At the r²SCAN level, a Zn atom (bonded to 4 O; 3.13 Å from the defect) at interstitial H (charge -1; as a hydroxyl; nearest metals Ga at 2.4 Å, Ga at 2.4 Å, Zn at 2.6 Å, Zn at 3.1 Å and Zn at 3.1 Å) in InGaZnO4 with an amorphous structure (remark: such values missed their lab check; a learned potential made the glass; metals trap two of the electrons, and in HSE06 such forms are almost never as stable as charge +1; includes a lasting rearrangement of the glass) shows a ⁶⁷Zn NMR quadrupolar coupling parameter C_Q of 26.6 MHz and a quadrupole asymmetry parameter η of 0.70.